1. V_S center near the BN (hexagonal)/MoS2 (monolayer) interface, 1.5 Å into the monolayer MoS2 from interface 1, total charge 0, reaction: the S vacancy + H2 → 2 H on its cations: HISS (remark: one path at one site in one model; may include a change elsewhere in the stack; a lower spin state wasn't relaxed; not checked against measurements) ΔE‡ (forward) 0.10 eV, reverse barrier 0.93 eV, energy of reaction (final minus initial state) -0.83 eV
2. a regular Hf-O bond near the interface of HfO2 on Si(001), 1.7 Å into the amorphous HfO2 from interface 1, the upper (001) face of Si against HfO2, total charge 0, reaction: among the atoms of Hf-O + H2, a step that breaks Si-O and H-H and forms Si-H, O-Hf and O-H: HSE06 (remark: one path at one site in one model; a more direct path may be much lower; an end point may not be fully relaxed; more than one step, with one saddle converged; the path dips below its start; not checked against measurements) ΔE‡ (forward) 2.27 eV
3. an O vacancy near the interface of Al2O3 on GaN(0001), 2.7 Å into the amorphous Al2O3 from interface 1, the Ga face, (0001), of GaN against Al2O3, total charge +1, reaction: H in the O vacancy → the vacancy + H on a nearby anion: HISS (remark: one path at one site in one model; not checked against measurements) ΔE‡ (forward) 2.34 eV, reverse barrier 0.79 eV, energy of reaction (final minus initial state) 1.55 eV
4. dangling bond of C3≡Si• type near the SiO2 interface with both polar faces of 4H-SiC (model 3), 0.6 Å into the 4H-SiC from interface 1, the Si face, (0001), of 4H-SiC against SiO2, total charge 0, reaction: Si• + H2 → Si-H + H: LC-ωPBE (remark: one path at one site in one model; the released atom ends up bonded, not free; the reactants have a lower arrangement; the same calculation in HSE06 missed its lab check) ΔE‡ (forward) 0.65 eV, energy of reaction (final minus initial state) -2.09 eV
5. silicon dangling bond backed by one germanium, one oxygen and one silicon atom near the interface of HfO2/SiO2 on Si0.75Ge0.25(001) strained to the silicon lattice, 0.6 Å into the Si0.75Ge0.25 from interface 1, the upper (001) face of Si0.75Ge0.25 against SiO2, total charge 0, reaction: Si-H → bare Si + H in a nearby bond: HSE06 (remark: one path at one site in one model; this method missed its lab check) ΔE‡ (forward) 3.20 eV, reverse barrier 0.85 eV, energy of reaction (final minus initial state) 2.34 eV
6. dangling bond on an N atom bonded to two Si, near Si3N4/polar-Al0.25Ga0.75N interfaces, 2.4 Å into the amorphous Si3N4 from interface 2, the N face, (000-1), of Al0.25Ga0.75N against Si3N4, total charge 0, reaction: N• + H2 → N-H + H: HISS (remark: one path at one site in one model; the released atom ends up bonded, not free; not checked against measurements) ΔE‡ (forward) 1.04 eV
7. V_O near the a-HfO2/a-InGaZnO4 interface, 2.4 Å into the amorphous InGaZnO4 from interface 1, total charge +2, reaction: H in the O vacancy + H on a nearby anion → the vacancy + H2: HISS (remark: one path at one site in one model; not checked against measurements) ΔE‡ (forward) 1.07 eV, reverse barrier 0.52 eV, energy of reaction (final minus initial state) 0.54 eV
8. vacant O site near the interface of SiO2 on both polar faces of GaN, 1.2 Å into the amorphous SiO2 from interface 1, the Ga face, (0001), of GaN against SiO2, total charge +1, reaction: H in the O vacancy → the vacancy + H on a nearby anion: r²SCAN (remark: one path at one site in one model; not checked against measurements) ΔE‡ (forward) 2.41 eV
9. Si DB with three Si nearest neighbours near the interface of Si(001)/SiO2/HfO2, 0.6 Å into the Si from interface 4, the lower (001) face of Si against SiO2, total charge 0, reaction: Si-H + H2O → Si-OH + H2: r²SCAN (remark: one path at one site in one model; an end point may not be fully relaxed; the path dips below its start; not checked against measurements) ΔE‡ (forward) 1.54 eV
10. V_O near the a-HfO2/a-InGa3Zn2O8 interface, 5.5 Å into the amorphous HfO2 from interface 2, total charge 0, reaction: the O vacancy + H2 → 2 H on its cations: r²SCAN+rVV10 (remark: one path at one site in one model; the start was held apart, and is no minimum; the H2 is bound to the site; may include a change elsewhere in the stack; more than one step, with one saddle converged; a lower spin state wasn't relaxed; not checked against measurements) ΔE‡ (forward) 0.22 eV
11. In DB (neighbors: 2 As, 1 O) near the HfO2/InAs(001) interface (In-terminated InAs), 0.3 Å into the InAs from interface 1, the upper cation-terminated (001) face of InAs against HfO2, total charge 0, reaction: In• + HF → In-F + H: RPBE (remark: one path at one site in one model; the released atom ends up bonded, not free; not checked against measurements) ΔE‡ (forward) 0.46 eV, reverse barrier 0.76 eV, energy of reaction (final minus initial state) -0.29 eV
12. a regular Si-O bond near the interface of monoclinic HfO2(001) on amorphous SiO2, 0.6 Å into the amorphous SiO2 from interface 1, total charge 0, reaction: Si-O + H2O → Si-OH + H-O: HISS (remark: one path at one site in one model; the bonds that change differ from those named; not checked against measurements) ΔE‡ (forward) 1.71 eV, reverse barrier 1.59 eV, energy of reaction (final minus initial state) 0.11 eV
13. V_O near the a-HfO2/a-In3GaZn2O8 interface, 2.0 Å into the amorphous In3GaZn2O8 from interface 2, total charge +2, reaction: H in the O vacancy + H on a nearby anion → the vacancy + H2: HSE06 (remark: one path at one site in one model; not checked against measurements) ΔE‡ (forward) 1.32 eV, reverse barrier 0.15 eV, energy of reaction (final minus initial state) 1.17 eV
14. non-defect Al-O bond near the interface of a-InGaZn4O7 covered by a-Al2O3, 1.3 Å into the amorphous Al2O3 from interface 2, total charge 0, reaction: among the atoms of Al-O + HF, a step that breaks Ga-O, In-O, Zn-F, Zn-O, O-Al, O-H, Al-O and Al-O and forms In-O, Zn-O, O-Al, O-H, O-Al, Al-O, Al-F and Al-F: HISS (remark: one path at one site in one model; a more direct path may be much lower; more than one step, with one saddle converged; not checked against measurements) ΔE‡ (forward) 1.72 eV, reverse barrier 1.15 eV
15. normal O site near the interface of an amorphous Al2O3 film on amorphous InGa3Zn2O8, 0.7 Å into the amorphous Al2O3 from interface 1, total charge +1, reaction: O-H → H on another O, sought towards the channel's middle: HISS (remark: one path at one site in one model; the reactants have a lower arrangement; not checked against measurements) ΔE‡ (forward) 0.48 eV, energy of reaction (final minus initial state) -1.24 eV
16. V_O near the a-Al2O3/a-In3GaZn2O8 interface, 1.7 Å into the amorphous In3GaZn2O8 from interface 2, total charge 0, reaction: the O vacancy + H2 → 2 H on its cations: r²SCAN+rVV10 (remark: one path at one site in one model; an end point may not be fully relaxed; not checked against measurements) ΔE‡ (forward) 1.14 eV, reverse barrier 1.13 eV, energy of reaction (final minus initial state) 0.00 eV